Simulation summary

RPBE run on α-iron, (110) surface plane, film 7.9 angstroms in thickness finished: net spin moment = 2.41 μ_B/atom
vdW-DF run on D022 vanadium trialuminide, (100) surface plane, film 7.5 angstroms in thickness finished: net spin moment = 0.13 μ_B/atom